First-principles data

1. BaSrRuO$_4$ (space group I4mm), (100) facet, 5.8 Å slab: PBEsol mean distance to the nearest neighbour 2.165 Å, distance between the film's outermost nuclei 4.240 Å, shortest distance between two atoms 1.944 Å
2. CrFeSb2 (space group P-3m1), (10-10) surface, 3.4 Å film: PBEsol mean distance to the nearest neighbour 2.572 Å, distance between the film's outermost nuclei 2.211 Å, shortest distance between two atoms 2.548 Å
3. Hf$_2$TiC$_3$ (space group I4/mmm), (110) facet, 11.3 Å slab: r²SCAN mean distance to the nearest neighbour 2.202 Å, distance between the film's outermost nuclei 9.155 Å, shortest distance between two atoms 2.086 Å
4. ZrRuN2 (space group R-3m), (11-20) surface, 10.0 Å film: PBE mean distance to the nearest neighbour 2.129 Å, distance between the film's outermost nuclei 8.232 Å, shortest distance between two atoms 2.091 Å
5. Mn$_2$SeTe (space group P4mm), 2D sheet, 2L: rev-vdW-DF2 mean distance to the nearest neighbour 2.422 Å, height between the outermost atoms 9.436 Å, mean spacing of the layers 6.097 Å
6. GeSiO$_4$ (space group P321): PBE (remark: doubtful) mean distance to the nearest neighbour 1.674 Å, mean distance from Ge to its 4 nearest neighbours 1.754 Å
7. Cd$_2$AsCl (space group P3m1), (11$\bar{2}$0) facet, 6.7 Å slab: PBEsol mean distance to the nearest neighbour 2.552 Å, distance between the film's outermost nuclei 5.098 Å, shortest distance between two atoms 2.503 Å
8. theta-Al2O3 (space group C2/m), (001) surface, 5.4 Å film: LDA mean distance to the nearest neighbour 1.739 Å, distance between the film's outermost nuclei 4.248 Å, shortest distance between two atoms 1.704 Å
9. r-boron nitride (space group R3m), 2D sheet, 1-layer-thick film: r²SCAN+rVV10 mean distance to the nearest neighbour 1.443 Å, height between the outermost atoms 0.000 Å, lattice constant a 2.500 Å
10. Bi$_3$AsSe$_6$ (space group Cm), 2D sheet, 1-layer-thick film: PBE+D3(BJ) mean distance to the nearest neighbour 2.780 Å, height between the outermost atoms 6.989 Å, lattice constant a 4.026 Å, lattice constant b 7.017 Å
11. HfZrSe$_4$ (space group P2$_1$/m), 2D sheet, 1-layer-thick film: PBE+D3(BJ) mean distance to the nearest neighbour 2.678 Å, height between the outermost atoms 3.190 Å, lattice constant a 3.750 Å, lattice constant b 12.95 Å
12. γ-TiCu (space group P4/nmm), (001) facet, 5.8 Å slab: PBEsol mean distance to the nearest neighbour 2.551 Å, distance between the film's outermost nuclei 4.074 Å, shortest distance between two atoms 2.509 Å
13. TiNbSi$_4$ (space group Amm2), (010) facet, 7.0 Å slab: PBEsol mean distance to the nearest neighbour 2.467 Å, distance between the film's outermost nuclei 5.742 Å, shortest distance between two atoms 2.371 Å
14. magnesia (space group Fm$\bar{3}$m), (001) facet, 8.4 Å slab: r²SCAN mean distance to the nearest neighbour 2.090 Å, distance between the film's outermost nuclei 6.344 Å, shortest distance between two atoms 2.082 Å
15. tetragonal cesium superoxide (space group I4/mmm), (001) facet, 14.3 Å slab: PBEsol mean distance to the nearest neighbour 1.845 Å, distance between the film's outermost nuclei 11.93 Å, shortest distance between two atoms 1.340 Å
16. HfTi$_3$ (space group Pmmm), (110) facet, 7.3 Å slab: PBE mean distance to the nearest neighbour 2.822 Å, distance between the film's outermost nuclei 4.783 Å, shortest distance between two atoms 2.788 Å
17. tetragonal strontium hafnate, (100) facet, 5.8 Å slab: PBE mean distance to the nearest neighbour 2.095 Å, distance between the film's outermost nuclei 4.754 Å, shortest distance between two atoms 1.929 Å
18. FePCl (space group Pmn2$_1$), (100) facet, 6.6 Å slab: PBE (remark: doubtful) mean distance to the nearest neighbour 2.108 Å, distance between the film's outermost nuclei 7.673 Å, shortest distance between two atoms 2.064 Å
19. wurtzite cadmium sulphide (space group P6$_3$mc), (11$\bar{2}$0) facet, 6.3 Å slab: PBE mean distance to the nearest neighbour 2.498 Å, distance between the film's outermost nuclei 4.429 Å, shortest distance between two atoms 2.465 Å
20. ScPdSb, film with its surfaces parallel to the (110) planes, ~9 Å thick, indexed on the ordered crystal's axes, outermost Sb replaced by Ga: PBEsol mean distance to the nearest neighbour 2.592 Å, height between the outermost atoms 6.466 Å, distance from a replaced site to the nearest atom of the rest of the film 2.557 Å
21. MgCd$_2$Zn$_3$O$_6$, film with its surfaces parallel to the (10$\bar{1}$0) planes, thickness ≈ 10 Å, indexed as {11-20} in the underlying hexagonal cell, Cu substituted for the outermost Cd: PBE mean distance to the nearest neighbour 1.957 Å, height between the outermost atoms 8.071 Å, distance from a replaced site to the nearest atom of the rest of the film 1.845 Å
22. AuCu$_3$Sn$_4$ (space group P$\bar{3}$m1), (10$\bar{1}$0) facet, 7.2 Å slab: PBEsol mean distance to the nearest neighbour 2.566 Å, distance between the film's outermost nuclei 5.718 Å, shortest distance between two atoms 2.461 Å
23. orthorhombic PtSi (space group Pnma), (001) surface, 5.9 Å film: PBEsol mean distance to the nearest neighbour 2.406 Å, distance between the film's outermost nuclei 4.867 Å, shortest distance between two atoms 2.382 Å
24. Sc2SeTeS, sheet: PBEsol mean distance to the nearest neighbour 2.622 Å, height between the outermost atoms 6.738 Å, lattice constant a 3.853 Å, lattice constant b 6.690 Å, mean distance from Te to its 3 nearest neighbours 2.846 Å, mean distance from S to its 3 nearest neighbours 2.631 Å